Calculated properties

Within PBE+D3(BJ), rhombohedral ordered In<sub>0.5</sub>Ga<sub>0.5</sub>Te (space group R3m, no. 160) is found to have a bulk modulus of 25 GPa.